## Sr2UPuO6 (P21/c)
r2SCAN+U results
site moments (U): 0.95 μB
site moments (Pu): 4.35 μB